Computed values

## K8Au4P2BiSb [Imm2]
HSE06 results
mean bond length at the Sb site for 2-fold coordination: 2.665 Å

## Rb6Na2Au4Bi3Sb [Cm]
HSE06 results
mean bond length at the Sb site for 2-fold coordination: 2.663 Å
mean bond length at the Bi site for 2-fold coordination: 2.743 Å

## Ba2ZnBiSb [Cmc21]
HSE06 results
mean bond length at the Sb site for 2-fold coordination: 2.806 Å